Computed values

- clean (111) facet of Cu, reaction [CHO2]* + HfCp(NMe2)3 → NMe2* + [CHO2]Hf(C5H5)(NMe2)2* (HfCp(NMe2)3 = (cyclopentadienyl)tris(dimethylamido)hafnium) at a full inhibitor layer of HCOOH (bound by HCOOH → CHO2* + ½ H2; 6.7 per nm²), 1.48 nm² of surface per supercell: r²SCAN+rVV10 (remark: a surface atom is drawn up, over an unknown barrier; an unconfirmed saddle) Bader charge of the reacting Cu atom at the transition state 0.59 e, Bader charge of the reacting O atom at the transition state -1.30 e, Bader charge of the reacting Hf atom at the transition state 2.40 e, Bader charge of the reacting N atom at the transition state -1.06 e
- amorphous In-Ga-Zn oxide (In:Ga:Zn = 2:1:3), O atom (neighbours Ga at 1.84 Å (which has 4 O), Zn at 1.92 Å (2 O), Zn at 2.08 Å (5 O), Zn at 2.18 Å (4 O); 3.16 Å from the defect) at an O vacancy holding two H (charge 0; as two H on metals; the missing O was bonded to 1 In and 2 Zn; nearest metals Zn at 2.2 Å, In at 2.2 Å, Zn at 2.4 Å, In at 2.9 Å and Zn at 3.2 Å): r2SCAN (remark: such values missed their lab check; a learned potential made the glass) quadrupole coupling C_Q of ¹⁷O 3.33 MHz, field-gradient asymmetry η 0.28
- gas-phase reaction AlMeCl2 + NH3 → AlCl2(NH2) + CH4: PBE0-D3(BJ) magnitude of the transition state's imaginary frequency 1432 cm-1, N-H distance in the transition state (breaking bond) 1.368 Å, Al-C distance in the transition state (breaking bond) 2.125 Å, C-H distance in the transition state (forming bond) 1.410 Å, Al-N distance in the transition state (forming bond) 1.872 Å
- the gas-phase reaction SiCl3(OMe) → SiCl2(OMe) + Cl: r²SCAN-D4//PBE0-D3(BJ) bond dissociation enthalpy at 298 K 456.3 kJ/mol